{"formula": "PtTe2Cl6", "sg": "P-1", "xc": "r2SCAN+D4", "lattice energy UL [kJ mol⁻¹]": 158.4}
{"formula": "Pt2TeCl6", "sg": "P-1", "xc": "r2SCAN+D4", "lattice energy UL [kJ mol⁻¹]": 213.1}
{"formula": "SCl4", "sg": "P-1", "xc": "r2SCAN+D4", "lattice energy UL [kJ mol⁻¹]": 89.7}
{"formula": "N2S3O", "sg": "P1", "xc": "r2SCAN+D4", "lattice energy UL [kJ mol⁻¹]": 66.8, "E_latt (no dispersion correction) [kJ mol⁻¹]": 32.6}
{"formula": "GaPH3Cl3", "sg": "P63mc", "xc": "r2SCAN+D4", "lattice energy UL [kJ mol⁻¹]": 85.0}
{"formula": "mercury(II) bromide iodide (HgIBr)", "sg": "Cmc21", "xc": "r2SCAN+rVV10", "lattice energy UL [kJ mol⁻¹]": 92.3, "E_latt (no dispersion correction) [kJ mol⁻¹]": 48.8}
{"formula": "Si2I5", "sg": "P-1", "xc": "r2SCAN+D4", "lattice energy UL [kJ mol⁻¹]": 140.1}
{"formula": "antimony triiodide (SbI3)", "sg": "Pnma", "xc": "r2SCAN+rVV10", "lattice energy UL [kJ mol⁻¹]": 97.3}